Calculated properties

r2SCAN+rVV10 shifted to the HSE06 gap run on Na2ScNpTe4 in P2/m finished: RI (long-wavelength limit) = 2.73, optical dielectric constant = 7.47, n at 589 nm = 3.41, double refraction at long wavelengths = 0.305, birefringence at 589 nm = 0.921, direct absorption onset at α = 1 μm⁻¹ = 1.79 eV
r2SCAN shifted to the HSE06 gap run on LaZn3As3 in R-3 finished: RI (long-wavelength limit) = 3.47, optical dielectric constant = 12.1, n at 589 nm = 4.63, double refraction at long wavelengths = 0.107, birefringence at 589 nm = 0.574, direct absorption onset at α = 1 μm⁻¹ = 1.80 eV
r2SCAN shifted to the HSE06 gap+SOC run on Rb2NaBiCl6 in P21/c finished: RI (long-wavelength limit) = 1.81, optical dielectric constant = 3.29, n at 589 nm = 1.88, double refraction at long wavelengths = 0.006, birefringence at 589 nm = 0.007, V_d = 17
r2SCAN shifted to the HSE06 gap+SOC run on K2BiAlTe4 in I-42m finished: RI (long-wavelength limit) = 3.00, optical dielectric constant = 8.99, n at 589 nm = 3.09, double refraction at long wavelengths = 0.652, birefringence at 589 nm = 1.437, direct absorption onset at α = 1 μm⁻¹ = 1.40 eV
r2SCAN+rVV10 shifted to the HSE06 gap run on Tb6RhBr10 in P-1 finished: RI (long-wavelength limit) = 2.80, optical dielectric constant = 7.86, n at 589 nm = 2.02, double refraction at long wavelengths = 0.354, birefringence at 589 nm = 0.542, direct absorption onset at α = 1 μm⁻¹ = 0.53 eV
r2SCAN+rVV10 shifted to the HSE06 gap run on (N2H6)Cl2 in Pa-3 finished: RI (long-wavelength limit) = 1.60, optical dielectric constant = 2.55, n at 589 nm = 1.61, V_d = 53, direct absorption onset at α = 1 μm⁻¹ = 7.15 eV, calculated absorption threshold measured from the band-gap energy = 0.27 eV
r2SCAN+U shifted to the HSE06 gap run on MgCdCr4O8 in F-43m finished: RI (long-wavelength limit) = 2.03, optical dielectric constant = 4.13, n at 589 nm = 2.08, V_d = 31, direct absorption onset at α = 1 μm⁻¹ = 4.41 eV, calculated absorption threshold measured from the band-gap energy = 0.07 eV
r2SCAN+rVV10 shifted to the HSE06 gap run on Cs2ThBr2Cl4 in C2/m finished: RI (long-wavelength limit) = 1.75, optical dielectric constant = 3.07, n at 589 nm = 1.78, double refraction at long wavelengths = 0.039, birefringence at 589 nm = 0.044, V_d = 38
r2SCAN shifted to the HSE06 gap run on CaTi(PO4)2 in C2/c finished: RI (long-wavelength limit) = 1.81, optical dielectric constant = 3.27, n at 589 nm = 1.85, double refraction at long wavelengths = 0.071, birefringence at 589 nm = 0.083, V_d = 28
r2SCAN shifted to the HSE06 gap run on Cu5O4(AsO4)2 in P-1 finished: RI (long-wavelength limit) = 2.67, optical dielectric constant = 7.11, n at 589 nm = 3.62, double refraction at long wavelengths = 0.532, birefringence at 589 nm = 1.251, direct absorption onset at α = 1 μm⁻¹ = 1.91 eV
r2SCAN+rVV10 shifted to the HSE06 gap run on FrNiPS4 in I4/mcm finished: RI (long-wavelength limit) = 1.94, optical dielectric constant = 3.75, n at 589 nm = 2.00, double refraction at long wavelengths = 0.304, birefringence at 589 nm = 0.365, V_d = 19
r2SCAN+U shifted to the HSE06 gap run on Fr2RbV3F12 in R-3 finished: RI (long-wavelength limit) = 1.54, optical dielectric constant = 2.37, n at 589 nm = 1.56, double refraction at long wavelengths = 0.045, birefringence at 589 nm = 0.039, V_d = 34
r2SCAN shifted to the HSE06 gap run on Ti2O(PO4)2 in P-1 finished: RI (long-wavelength limit) = 1.74, optical dielectric constant = 3.01, n at 589 nm = 1.77, double refraction at long wavelengths = 0.087, birefringence at 589 nm = 0.097, V_d = 26
r2SCAN+U shifted to the HSE06 gap run on Hg2VF8 in C2/m finished: RI (long-wavelength limit) = 1.72, optical dielectric constant = 2.95, n at 589 nm = 1.75, double refraction at long wavelengths = 0.117, birefringence at 589 nm = 0.128, V_d = 32
r2SCAN shifted to the HSE06 gap run on SrCa(OH)2Br2 in P3m1 finished: RI (long-wavelength limit) = 1.73, optical dielectric constant = 2.99, n at 589 nm = 1.76, double refraction at long wavelengths = 0.014, birefringence at 589 nm = 0.013, V_d = 41
r2SCAN shifted to the HSE06 gap run on Pm(BH4)3 in Fm-3c (remark: 4f levels left out) finished: RI (long-wavelength limit) = 1.61, optical dielectric constant = 2.58, n at 589 nm = 1.63, V_d = 34, direct absorption onset at α = 1 μm⁻¹ = 5.80 eV, calculated absorption threshold measured from the band-gap energy = 0.00 eV
r2SCAN shifted to the HSE06 gap+SOC run on Hf2FePtBi2 in I-42d finished: RI (long-wavelength limit) = 4.36, optical dielectric constant = 19.0, n at 589 nm = 5.60, double refraction at long wavelengths = 0.047, birefringence at 589 nm = 0.508, direct absorption onset at α = 1 μm⁻¹ = 0.87 eV
r2SCAN shifted to the HSE06 gap+SOC run on KNaPa2O6 in R3 finished: RI (long-wavelength limit) = 1.91, optical dielectric constant = 3.67, n at 589 nm = 1.95, double refraction at long wavelengths = 0.001, birefringence at 589 nm = 0.000, V_d = 36
r2SCAN shifted to the HSE06 gap run on SrPd(SO4)2 in R-3 finished: RI (long-wavelength limit) = 1.78, optical dielectric constant = 3.15, n at 589 nm = 1.81, double refraction at long wavelengths = 0.008, birefringence at 589 nm = 0.010, V_d = 31
r2SCAN shifted to the HSE06 gap run on Ca6TiO8 in Fm-3m finished: RI (long-wavelength limit) = 1.86, optical dielectric constant = 3.45, n at 589 nm = 1.89, V_d = 34, direct absorption onset at α = 1 μm⁻¹ = 5.21 eV, calculated absorption threshold measured from the band-gap energy = 0.01 eV
r2SCAN+rVV10 shifted to the HSE06 gap run on Cs2BaSn2Se4 in C2/m finished: RI (long-wavelength limit) = 2.66, optical dielectric constant = 7.06, n at 589 nm = 3.77, double refraction at long wavelengths = 0.498, birefringence at 589 nm = 3.026, direct absorption onset at α = 1 μm⁻¹ = 1.41 eV
r2SCAN shifted to the HSE06 gap run on Na2PtH2F8 in C2/m finished: RI (long-wavelength limit) = 1.52, optical dielectric constant = 2.31, n at 589 nm = 1.53, double refraction at long wavelengths = 0.019, birefringence at 589 nm = 0.019, V_d = 51
r2SCAN shifted to the HSE06 gap+SOC run on LiAuS in Fddd finished: RI (long-wavelength limit) = 2.57, optical dielectric constant = 6.60, n at 589 nm = 2.82, double refraction at long wavelengths = 0.050, birefringence at 589 nm = 0.140, direct absorption onset at α = 1 μm⁻¹ = 2.16 eV
r2SCAN shifted to the HSE06 gap run on Na2PdS2 in Cmc21 finished: RI (long-wavelength limit) = 2.43, optical dielectric constant = 5.89, n at 589 nm = 2.70, double refraction at long wavelengths = 0.583, birefringence at 589 nm = 0.793, direct absorption onset at α = 1 μm⁻¹ = 2.61 eV